{"formula": "an extra Ba atom in hydrogenated amorphous silicon nitride (SiN:H) with 20% H", "case": "charge 0, mean over cells' lowest sites", "xc": "DFT-r2SCAN", "remark": "this method missed its lab check; the glass is a bond-switching model", "distance from Ba to its nearest neighbor [Å]": 2.52}